Calculated properties

| crystal | space group | case | functional | result |
|---|---|---|---|---|
| cubic diamond (C) | - | nearest-neighbor Mg_{C}–O_{C} pair, Q = -1, S = 1/2, point group ~Cs | HSE06 | net spin on all the C atoms 0.90 electrons; net spin on all the Mg atoms 0.01 electrons; net spin on all the O atoms 0.09 electrons |
| monoclinic HfO2 | P21/c | C on O's site next to Sr on Hf's site, charge -1, spin 1/2, on the O site with 3 Hf at a mean 2.08 Å, about C1 symmetry | r²SCAN on HSE06 geometries | net spin on all the C atoms 0.71 electrons; net spin on all the Hf atoms 0.07 electrons; net spin on all the O atoms 0.22 electrons; net spin on all the Sr atoms 0.00 electrons |
| 4H-SiC | - | nearest-neighbor N_{C}–Ti_{Si} pair, 4H crystal, complex on hexagonal (h) carbon and cubic (k) silicon sites, Q = 0, electron spin 1/2, roughly Cs geometry | PBEsol on HSE06 geometries | net spin on all the C atoms 0.10 electrons; net spin on all the N atoms 0.03 electrons; net spin on all the Si atoms 0.20 electrons; net spin on all the Ti atoms 0.67 electrons |
| m-ZrO2 | - | nearest-neighbor C_{O}–Ca_{Zr} pair, S = 1/2 center of charge -1 and roughly C1 symmetry, on the O site coordinated by 3 Zr at 2.09 Å on average | r²SCAN on HSE06 geometries | net spin on all the C atoms 0.69 electrons; net spin on all the Ca atoms 0.00 electrons; net spin on all the O atoms 0.22 electrons; net spin on all the Zr atoms 0.09 electrons |
| beta-Ga2O3 | - | nearest-neighbor C_{O}–C_{O} pair, defect charge +1, S = 1/2, O positions (3 × Ga, d_avg = 1.91 Å) and (3 × Ga, d_avg = 1.91 Å), approx. point symmetry -1 (C_i) | r²SCAN on HSE06 geometries | net spin on all the C atoms 0.45 electrons; net spin on all the Ga atoms 0.33 electrons; net spin on all the O atoms 0.22 electrons |
| alpha-quartz SiO2 | P3221 | C on O's site next to interstitial Li, charge 0, spin 1/2, about C1 symmetry | HSE06 | net spin on all the C atoms 0.82 electrons; net spin on all the Li atoms 0.00 electrons; net spin on all the O atoms 0.13 electrons; net spin on all the Si atoms 0.05 electrons |